First-principles data

| Crystal | System | Method | Remark | Minimum nonbonded F(ads)···Ti(surf) distance [Å] |
|---|---|---|---|---|
| octafluorocyclobutane adsorbed on hydroxylated anatase TiO2(001), with 4.7 terminal OH per nm² | associative (non-dissociative) adsorption at 0.78 nm⁻² | r2SCAN+rVV10 | the real surface's reconstruction is left out | 3.09 |